- K5AuCl4 (space group C2/m, no. 12): hybrid DFT (HSE06) energy of formation -1.68 eV/atom
- Na2SnBr4 (space group Cmmm): PET-OMat-S (machine-learned potential) energy of formation -1.37 eV/atom
- ZnSbSe2I (space group C2/m, no. 12): DFT-PBEsol mean electron mass 0.26 m_e
- GeSb2Te4, freestanding sheet: DFT-PBEsol mean electron mass 0.09 m_e